Simulation summary

| formula | case | functional | remark | result |
|---|---|---|---|---|
| oxygen-deficient m-Hf0.25Zr0.75O2, S.G. P21/c, 6.25% of the oxygen sublattice vacant without charge compensation | zero pressure, one Zr24Hf8O60 SQS | r²SCAN+rVV10 | - | unit-cell angle β 98.8 degrees; volume per cation 34.56 Å^3 |
| monoclinic Hf0.5Zr0.5O2, space group P21/c, doped with scandium (6.25% of cation sites) and containing 1.56% compensating oxygen vacancies | in-plane cell vectors of the polar phase's (001) plane scaled by -1% biaxial strain, own orientation of lowest energy, one special quasi-random Hf15Zr15Sc2O63 cell | r²SCAN+rVV10 | - | unit-cell angle β 98.3 degrees; volume per cation 34.01 Å^3; average in-plane normal stress, (σ1 + σ2)/2, tension positive -5.2 GPa |
| P21/c monoclinic phase of HfO2 with In dopants on 6.25% of cation sites and Nb co-dopants on 6.25% | zero pressure, one Hf28In2Nb2O64 SQS | r²SCAN+rVV10 | - | unit-cell angle β 99.1 degrees; volume per cation 34.21 Å^3 |
| monoclinic ZrO2, space group P21/c, doped with ytterbium (12.5% of cation sites) and containing 3.12% compensating oxygen vacancies | zero pressure, one Zr28Yb4O62 SQS | r²SCAN+rVV10 | - | unit-cell angle β 99.0 degrees; volume per cation 35.48 Å^3 |
| P21/c monoclinic phase of ZrO2 with Sn dopants occupying 37.5% of cation sites | zero pressure, one Zr20Sn12O64 SQS | r²SCAN+rVV10 | the monoclinic phase is strongly distorted | unit-cell angle β 95.4 degrees; volume per cation 35.39 Å^3 |
| gadolinium and fluorine co-doped monoclinic Hf0.5Zr0.5O2 (P21/c) with cation-site and anion-site dopant fractions of 3.12% and 1.56% respectively | zero pressure, one Zr16Hf15GdO63F SQS | r²SCAN+rVV10 | - | unit-cell angle β 99.1 degrees; volume per cation 34.89 Å^3 |
| monoclinic HfO2, space group P21/c, doped with neodymium (6.25% of cation sites) and containing 1.56% compensating oxygen vacancies | zero pressure, one Hf30Nd2O63 SQS | r²SCAN+rVV10 | - | unit-cell angle β 98.9 degrees; volume per cation 34.74 Å^3 |
| P21/c monoclinic phase of HfO2 with Sn dopants occupying 12.5% of cation sites | zero pressure, one Hf28Sn4O64 SQS | r²SCAN+rVV10 | - | unit-cell angle β 98.9 degrees; volume per cation 34.31 Å^3 |
| P21/c monoclinic phase of Hf0.5Zr0.5O2 with Sn dopants occupying 6.25% of cation sites | in-plane cell vectors of the polar phase's (001) plane scaled by -2% biaxial strain, own orientation of lowest energy, one special quasi-random Hf15Zr15Sn2O64 cell | r²SCAN+rVV10 | - | unit-cell angle β 97.8 degrees; volume per cation 33.67 Å^3; average in-plane normal stress, (σ1 + σ2)/2, tension positive -9.3 GPa |
| monoclinic (P21/c) HfO2 | clamped to the polar phase's (101) plane at -2% biaxial strain, in its own lowest orientation | r²SCAN+rVV10 | the monoclinic phase is strongly distorted | unit-cell angle β 96.1 degrees; volume per cation 34.62 Å^3; average in-plane normal stress, (σ1 + σ2)/2, tension positive -1.2 GPa |
| monoclinic (P21/c) Hf0.5Zr0.5O2 with Ga on 9.38% of the cation sites and V on 9.38% of the cation sites | stress-free, one quasi-random Hf13Zr13Ga3V3O64 cell | r²SCAN+rVV10 | - | unit-cell angle β 97.9 degrees; volume per cation 34.16 Å^3 |
| P21/c-phase ZrO2 with 6.25% of cation sites Gd, 6.25% of cation sites Ga and 3.12% of O sites vacant to compensate charge | zero pressure, one Zr28Gd2Ga2O62 SQS | r²SCAN+rVV10 | - | unit-cell angle β 98.5 degrees; volume per cation 35.18 Å^3 |